{"compound": "SnTaNbO6", "space_group": "Cm", "system": "(010) surface, 3.8 Å film", "method": "DFT (r2SCAN)", "calculated energy band gap [eV]": 3.35}